1. Pt2Si(100)/CrN(100): r2SCAN+rVV10 (remark: this method failed a lab check: work of separation) ideal work of separation (W_sep) 1.76 J m⁻²
2. R-3m LaCuO2(01-12) on F-43m LiAlSi(100): r2SCAN+rVV10 ideal work of separation (W_sep) 1.69 J m⁻², shortest interatomic distance across the interface 1.66 Å, interface dipole -2.26 eV
3. YH2(111)/InGaO3(0001): r2SCAN+rVV10 (remark: this method failed a lab check: work of separation) ideal work of separation (W_sep) 2.11 J m⁻²
4. CaMg2N2(0001)/c-BN(110): r2SCAN+rVV10 ideal work of separation (W_sep) 0.84 J m⁻², shortest interatomic distance across the interface 1.45 Å, interface dipole -1.61 eV
5. CoGe(100)/Al(111): r2SCAN+rVV10 ideal work of separation (W_sep) 2.72 J m⁻², shortest interatomic distance across the interface 2.42 Å, contact potential difference (CPD) 0.66 eV
6. Ac(110)/LaCu2(10-11): r2SCAN+rVV10 ideal work of separation (W_sep) 1.61 J m⁻², shortest interatomic distance across the interface 2.93 Å, contact potential difference (CPD) -0.36 eV
7. Ir(001) on CeO2(111) (fluorite structure): r2SCAN+rVV10 (remark: this method failed a lab check: a work of adhesion's change between two substrates) separation work 1.81 J m⁻², work of adhesion (capped at twice the metal surface energy) 1.81 J m⁻², Young contact angle θY 119 °
8. Fm-3m ThGe(100) on Fm-3m Ag(100): r2SCAN+rVV10 ideal work of separation (W_sep) 1.82 J m⁻², shortest interatomic distance across the interface 2.53 Å, contact potential difference (CPD) -0.46 eV
9. AlB2(0001)/Zr3GeO8(001): r2SCAN+rVV10 (remark: this method failed a lab check: work of separation) ideal work of separation (W_sep) 1.28 J m⁻²
10. Ru(0001)/tungsten carbide-structured TaN(10−10): r2SCAN+rVV10 separation work 2.80 J m⁻², work of adhesion (capped at twice the metal surface energy) 2.80 J m⁻², Young contact angle θY 98 °, interfacial distance 1.97 Å
11. Fm-3m HfO2(111) on Pbam PbZrO3(011): r2SCAN+rVV10 ideal work of separation (W_sep) 1.37 J m⁻², shortest interatomic distance across the interface 1.96 Å, interface dipole 0.08 eV
12. NiO(100)/rhombohedral CuAlO2(01-12): r2SCAN+rVV10 ideal work of separation (W_sep) 1.95 J m⁻², shortest interatomic distance across the interface 1.96 Å, interface dipole -1.07 eV
13. SnS2(0001)/RuSb2(110): r2SCAN+rVV10 ideal work of separation (W_sep) 0.35 J m⁻², shortest interatomic distance across the interface 2.92 Å, interface dipole 0.98 eV
14. SrHCl(001)/ilmenite-type CaSnO3(01-12): r2SCAN+rVV10 ideal work of separation (W_sep) 0.71 J m⁻², shortest interatomic distance across the interface 2.65 Å, interface dipole 0.90 eV
15. R-3m B13C2(01-12) on Pm-3m Po(110): r2SCAN+rVV10 ideal work of separation (W_sep) 1.75 J m⁻², shortest interatomic distance across the interface 2.38 Å, contact potential difference (CPD) 0.41 eV
16. Ag(001)/Al-terminated Ti2AlC(0001): r2SCAN+rVV10 separation work 2.21 J m⁻², work of adhesion (capped at twice the metal surface energy) 2.21 J m⁻², Young contact angle θY 45 °, interfacial distance 2.00 Å